Computed values

DFT-HSE06 gives K2PdF5 (space group P4/mmm) a Δn at 193 nm (HSE06 bands) of 1.017 and a n(193 nm, HSE06) of 2.02.

DFT-HSE06 gives 2H-CuAlO2 a Δn at 193 nm (HSE06 bands) of 1.438 and a n(193 nm, HSE06) of 1.57.

DFT-HSE06 predicts that Cs2NaCrCl6 (space group Fm-3m) has a Δn at 193 nm (HSE06 bands) of 0.023 and a n(193 nm, HSE06) of 1.79.

DFT-HSE06 gives calcite-type FeBO3 a Δn at 193 nm (HSE06 bands) of 0.093 and a n(193 nm, HSE06) of 1.63.

DFT-HSE06 gives Sr3Al2O6 (space group Cm) a Δn at 193 nm (HSE06 bands) of 0.071 and a n(193 nm, HSE06) of 1.97.